Calculated properties

| Compound | Symmetry | System | Method | Remark | Result |
|---|---|---|---|---|---|
| In2O3 (amorphous) | - | O atom (bonded to 3 In; to 4 In without the defect; 3.48 Å from the defect) at interstitial H (charge +1; as a hydroxyl; nearest metals In at 2.4 Å, In at 2.7 Å, In at 2.7 Å, In at 2.8 Å and In at 2.8 Å) | HSE06 on r2SCAN geometries | such values missed their lab check; a learned potential made the glass | C_Q (e²qQ/h) of ¹⁷O -2.89 MHz |
| third transition state in the aqueous cleavage of the Ge-Ge bond of Ge(OGeH3)2(GeH3)-GeH3 (a cluster model of germanium under its native oxide) by OH⁻ | - | 3 further explicit waters, etchant at 1 mol/L, associative path; at this point: H transfer | ωB97M-V/SMD//B3LYP-D4 | - | IAO partial charge of the central Ge 1.30 e; IAO charge q(Ge) of the leaving atom -0.07 e |
| Mg-substituted BAs (F-43m, B-site dopant fraction 3.12%, dopant concentration 1.1×10²¹ cm⁻³) | - | periodic neutral impurities, r2SCAN lattice of the undoped host, spin-orbit coupling neglected | TASK on r2SCAN geometries | not checked against measurements | root-mean-square matrix element for hole scattering by dopants, multiplied by the cell volume, at wavevector transfer 0.66 Å⁻¹ and 0.48 eV from the band edge 140 eV Å³ |
| reaction Ru(Me-amd)2(CO)2* + H* → Ru(Me-amd)(CO)2* + HMe-amd* on Ru(0001) | - | HMe-amd: N,N'-dimethylacetamidine, Me-amd: N,N'-dimethylacetamidinate | rev-vdW-DF2 | this method puts whole depositions too far uphill; a ligand is bound by another atom than usual | surface reaction energy ΔE, each adsorbate in its own cell -0.32 eV |
| monoclinic HfO2 | P21/c | W on Hf's site next to Zr on Hf's site, charge +2, atom: Zr with 7 O at 2.04 to 2.28 Å, part of the defect | PBEsol ΔSCF on r2SCAN geometries | such values missed their lab check, which had only other elements | Zr 3d core-level shift with respect to Zr_Hf in the 0 charge state 0.46 eV |
| H-terminated Ge(100)-(2×1) (one H per dimer atom) | - | Zr atom (in C6H18N3Zr; bonded to 3 N, and to Ge of the surface) of the adsorbed product of the step Ge-H* + Zr(NMe2)4 → Ge-Zr(NMe2)3* + HNMe2, adsorbed at an areal density of 0.78/nm² | r2SCAN ΔSCF on r2SCAN+rVV10 geometries | not checked against measurements; the product may have lower forms; less sure for a transition metal in a compound | Zr 3d5/2 XPS binding-energy shift relative to Zr bonded to 4 N in gas-phase tetrakis(dimethylamino)zirconium -0.12 eV; initial-state part of the Zr 3d5/2 shift (relative to Zr bonded to 4 N in gaseous Zr(NMe2)4) 1.40 eV; final-state (screening) part of the Zr 3d5/2 shift (relative to Zr bonded to 4 N in gaseous Zr(NMe2)4) -1.52 eV |
| low quartz (SiO2) | - | Ga_Si–Li_i center, charge -1, spin 1/2, about C1 symmetry, nucleus: O with 1 Si at 1.58 Å, 1 Li at 1.80 Å and 1 Ga at 2.11 Å, 2.11 Å from the atom with the most spin | DD-PBE0 on HSE06 geometries | this charge is never the stable one | isotropic part of the ¹⁷O hyperfine tensor -154 MHz; ¹⁷O anisotropic HFCC A_aniso (A∥ = A_iso + 2A_aniso) -21.0 MHz; e²qQ/h for ¹⁷O -2.78 MHz; net unpaired spin inside the atomic Voronoi polyhedron 0.141 electrons |
| H-transfer step N2H4(ad) + hfac(ad) → NH2NH(ad) + hfacH(ad) on the (100) facet of Ir | - | Hhfac: hexafluoroacetylacetone (enol), hfac: hexafluoroacetylacetonate | rev-vdW-DF2 | this method missed its lab check | Ea relative to separately adsorbed reactants 0.35 eV |